DFT results

crystal  system  functional  Al-P WBO (bond to leaving group)  IAO charge on the central Al atom [e]  leaving P atom charge (IAO) [e]
aqueous acid-hydrolysis intermediate for Al-P bond cleavage in the AlP cluster model Al(OH)2(H2O)-PH2 with H3O⁺  3 further explicit waters, etchant at 1 mol/L, hydrolysis; at this point: with the bond whole and no new group other than water on the metal  ωB97M-V/SMD//B3LYP-D4  0.38  1.45  0.19